| formula | case | method | remark | N 1s BE (vs. E_vac, one-point calibration to experiment) [eV] | nitrogen 1s core-electron binding energy shift (ΔCEBE) from the same level in the substrate [eV] | initial-state component of the N 1s binding energy shift with respect to the substrate line [eV] | screening component of the substrate-referenced nitrogen 1s binding-energy shift [eV] |
|---|---|---|---|---|---|---|---|
| clean β-Si3N4(0001) slab | surface N atom (bonded to 3 Si; level with the surface's top heavy atom; one of 3 alike) | r²SCAN ΔSCF on r²SCAN+rVV10 geometries | its lab check passed, but had no case like this; the surface is metastable, as it has a lower form | 404.16 | 1.52 | 1.58 | -0.06 |